Q: What does HSE06 give for CsOsF6 [R-3m]?
A: The ΔHf is -2.32 eV/atom.

Q: What does PBEsol give for Sr2La2O2S3 [C2/m]?
A: The ΔHf is -2.60 eV/atom.

Task: estimate the HSE06 result for Ti2AuNi3Al2 [P-4m2].
Answer: ΔHf -0.56 eV/atom

Task: estimate the optB88-vdW result for In3AlP2As2 [R3m] (remark: doubtful: it includes the strain energy of another functional's geometry).
Answer: ΔHf -0.29 eV/atom

Task: estimate the rVV10 result for NbOIBr [P1].
Answer: ΔHf -1.74 eV/atom

Task: estimate the r2SCAN result for TiCu2Ir [Fm-3m].
Answer: ΔHf -0.17 eV/atom

Task: estimate the MACE-MPA-0 (machine-learned potential) result for In3BAsSb3 [R3m].
Answer: ΔHf 0.15 eV/atom

Q: What does HSE06 give for BaCdSn2Te4 [P2/m] (remark: doubtful: it includes the strain energy of another functional's geometry)?
A: The ΔHf is -0.65 eV/atom.

Task: estimate the HSE06 result for KMg4Sb3 [R-3m].
Answer: ΔHf -0.57 eV/atom

Q: What does MACE-MPA-0 (machine-learned potential) give for Sr2Ca2Mg2Sb2AsP [Cm]?
A: The ΔHf is -0.97 eV/atom.

Q: What does SevenNet-l3i5 (machine-learned potential) give for KAgMgS2 [P2/c]?
A: The ΔHf is -1.00 eV/atom.

Q: What does PBEsol give for Ti8CO [Fm-3m]?
A: The ΔHf is -0.76 eV/atom.